First-principles data

Crystal & Space group & Case & Functional & Remark & Result \\
\hline
wurtzite CoO(0001) with 5.7 bridging OH per nm² (a model of cobalt's native oxide) & - & reaction Ru(dmbd)(CO)3 → C9H9O3Ru* + H* (by C-H scission; Ru(dmbd)(CO)3 = tricarbonyl(2,3-dimethylbutadiene)ruthenium), 1.40 nm² cell, gas at 10 Pa & transition-state theory on HSE06-D3(BJ)//r2SCAN+rVV10 & r2SCAN+rVV10 missed its lab check on sticking probabilities; a lower path may exist; with estimated vibrations & base-10 logarithm of the unimolecular rate constant from the adsorbed state in s⁻¹ at 250 °C 2.1 \\
one Ru atom on a perfect, vacancy-free 1T-PtS2 ML sheet (freestanding) & - & where the atom settles on the sheet & r2SCAN+rVV10 & - & QB(Ru) 0.53 e; Hirshfeld moment on Ru 1.48 μB; total magnetization 2 μB; shortest Ru-S distance 2.21 Å; shortest Ru-Pt distance 2.60 Å \\
4H-SiC(0001), with one H on each top Si atom, after adsorbing 2.0 O per nm² & - & reaction H2O(g) → O(surface) + H2(g), lateral cell area of 0.98 nm² & r2SCAN+rVV10 & this method missed its lab check on metals; a rebuilt layer, which a real surface needn't reach; on the hexagonally stacked one of this polytype's two terraces & average ΔE of reaction over the coverage range from zero to the present coverage -1.06 eV \\
Si3≡C• dangling bond near the SiO2/4H-SiC polar-face interfaces, model 2 & - & 0.8 Å into the 4H-SiC from interface 2, the C face, (000-1), of 4H-SiC against SiO2, total charge 0, reaction: C• + H2 → C-H + H & r2SCAN+rVV10 & one path at one site in one model; the same calculation in HSE06 missed its lab check & initial-state energy, EIS, with the lone neutral dangling bond and H2 in the gas phase as the energy zero -0.06 eV; apparent reaction barrier measured from the isolated neutral dangling bond and gaseous H2 0.36 eV; energy of the final state with respect to the neutral dangling bond plus free H2 0.01 eV; reaction energy for infinitely separated reactants and products 0.17 eV \\
amorphous ternary oxide containing gallium and zinc in a mole ratio of 1 to 1 & - & O atom (bonded to 2 Ga and 1 Zn; 3.21 Å from the defect) at an O vacancy (charge 0; the missing O was bonded to 3 Ga; nearest metals Ga at 1.5 Å, Ga at 1.7 Å, Ga at 2.7 Å, Zn at 3.1 Å and Zn at 3.2 Å) & DFT (r2SCAN) & not checked against measurements; a learned potential made the glass; with the core hole its sign may differ & initial-state contribution to the O 1s binding energy shift from the average over O atoms in the defect-free film -0.54 eV; initial-state O 1s core-level binding energy shift relative to the same atom in the defect-free structure -0.16 eV \\
strontium-doped HfO2, monoclinic P21/c polymorph, 3.12% cation-site substitution, 1.56% of O sites vacant as compensation & - & no applied stress, one SQS realization with cell contents Hf31SrO63 & DFT-PBEsol & not checked against measurements & shortest lattice parameter of the pseudocubic cell 5.110 Å; intermediate pseudo-cubic cell parameter 5.189 Å; longest pseudocubic axis 5.285 Å \\
the gas-phase reaction Rh(allyl)(C2H4)2 → Rh(allyl)(C2H4) + C2H4 & - & - & a collision-limit estimate on ωB97M-V//PBE0-D3(BJ) & not checked against measurements & log10 of the upper-bound first-order rate constant (s⁻¹) in the high-pressure limit at 200 °C 5.6; log10 of the upper-bound first-order rate constant (s⁻¹) in the high-pressure limit at 300 °C 7.9; log10 of the upper-bound first-order rate constant (s⁻¹) in the high-pressure limit at 400 °C 9.4 \\
amorphous In-Zn oxide (In:Zn = 2:1) & - & In atom (bonded to 5 O; 3.44 Å from the defect) at interstitial H (charge -1; as H on metal; nearest metals In at 1.8 Å, In at 2.1 Å, In at 2.7 Å, Zn at 3.1 Å and Zn at 3.4 Å) & LAK on r2SCAN geometries & such values missed their lab check, which had only other elements; a learned potential made the glass; usually not the lowest form at this charge & nuclear quadrupole interaction constant C_Q(¹¹⁵In) 158 MHz \\
amorphous InGaZnO4 with a low mass density of 5.24 g cm⁻³ & - & O atom (bonded to 1 In, 1 Ga and 1 Zn; 3.68 Å from the defect) at interstitial H (charge -1; as H on metal; nearest metals In at 1.8 Å, Zn at 2.7 Å, Zn at 2.7 Å, Ga at 2.9 Å and Ga at 3.3 Å) & DFT (r2SCAN) & not checked against measurements; a learned potential made the glass; usually not the lowest form at this charge; without the cell's charged background, about 0.2 eV higher per unit of positive charge; with the core hole its sign may differ & initial-state contribution to the O 1s binding energy shift from the average over O atoms in the defect-free film 0.26 eV; initial-state O 1s core-level binding energy shift relative to the same atom in the defect-free structure 0.00 eV \\
YRh3C & Pm-3m, no. 221 & relaxed using the r2SCAN functional & r2SCAN + Boltzmann transport with a constant relaxation time & this method missed its lab check on Hall coefficients for a constant mean free path; the mean Hall coefficient's sign depends on the scattering that is assumed & ordinary RH at 295 K (low-field limit, negative if electron-like) 39.9 ×10⁻¹⁰ m³/C \\
reaction CH3CH(a) → CH3C(a) + H(a) on Al-terminated γ-TiAl(110) & - & - & rev-vdW-DF2 & this method missed its lab check & energy barrier for the surface reaction from the adsorbed initial state 0.41 eV \\
the gas-phase dissociation Ru(OMe) → Ru + OCH3 & - & - & ωB97M-V//ωB97X-D3(BJ) & not checked against measurements; an atom's spin-orbit lowering may be too small & bond dissociation energy D_0 2.88 eV \\
amorphous In-Zn oxide (In:Zn = 1:3) & - & O atom (neighbours Zn at 1.91 Å (which has 4 O), Zn at 2.06 Å (5 O), Zn at 2.08 Å (4 O), In at 2.15 Å (5 O)), defect-free, quenched sample 1 & DFT (r2SCAN) & not checked against measurements; a learned potential made the glass & initial-state contribution to the O 1s binding energy shift from the average over O atoms in the defect-free film -0.28 eV \\
gas-phase dissociative ionization e⁻ + GaMe3(PMe3) → GaMe3⁺ + PMe3 + 2 e⁻ & - & - & r2SCAN-D4//ωB97X-D3(BJ) & not checked against measurements & thermodynamic threshold (T = 0 K) 9.17 eV \\
gaseous PtF5 & - & name: platinum pentafluoride & ωB97X-D3(BJ) & - & Hirshfeld partial charge on platinum 1.01 e; algebraically smallest Hirshfeld charge of an individual fluorine atom -0.22 e; maximum Hirshfeld partial charge among the F atoms -0.12 e; Hirshfeld Nα − Nβ for the Pt atom 0.58; lowest Hirshfeld spin population (Nα − Nβ) on one F atom -0.02; maximum Hirshfeld spin population on a single F atom 0.11 \\
aluminum nitride & P6_3mc, no. 186 & ordered alloy with Cd on 1 of 8 Al sites, wurtzite phase, neutral Al7CdN8 cell with P3m1 symmetry, under uniaxial tensile stress in the [0001] direction & DFT (r2SCAN) & on a k-mesh that may miss the band edges & computed E_LUMO − E_HOMO at tensile strain ε = 0% (0 in case of carrier doping by the impurity) 0.00 eV; computed E_LUMO − E_HOMO at tensile strain ε = 1% (0 in case of carrier doping by the impurity) 0.00 eV; computed E_LUMO − E_HOMO at tensile strain ε = 2.5% (0 in case of carrier doping by the impurity) 0.00 eV; computed E_LUMO − E_HOMO at tensile strain ε = 5% (0 in case of carrier doping by the impurity) 0.00 eV; computed E_LUMO − E_HOMO at tensile strain ε = 7.5% (0 in case of carrier doping by the impurity) 0.00 eV; computed E_LUMO − E_HOMO at tensile strain ε = 10% (0 in case of carrier doping by the impurity) 0.00 eV \\